With DFT-LDA, we obtain for Ca2Mg2CuSe5 (Imm2) (remark: doubtful: it includes the strain energy of another functional's geometry) an E_mix (ref. Mg₄CuSe₅ and Ca₄CuSe₅, both Immm) of 23.36 meV atom⁻¹.
Calculations on CuMg₃CaSe₅ (Imm2) with GGA-PBEsol (remark: doubtful: the cell and its end members may not have kept one structure) yield an E_mix (ref. Mg₄CuSe₅ and Ca₄CuSe₅, both Immm) of 14.16 meV atom⁻¹.